{"compound": "Sr-Cr-Ga compound SrCr₃Ga₅", "space_group": "P3m1", "method": "r2SCAN meta-GGA", "net magnetization [μ_B/atom]": 0.00}
{"compound": "B₂Mg₃N₄", "space_group": "P4₂/nnm", "method": "r2SCAN meta-GGA", "net magnetization [μ_B/atom]": 0.00}
{"compound": "nickel tin telluride NiSnTe₃", "space_group": "P6₃/mmc", "method": "r²SCAN+rVV10", "net magnetization [μ_B/atom]": 0.00}
{"compound": "Ca-La-Mg compound CaLa₃Mg₅", "space_group": "P6₃/mmc", "method": "r2SCAN meta-GGA", "remark": "the magnetic order is undecided", "net magnetization [μ_B/atom]": 0.15}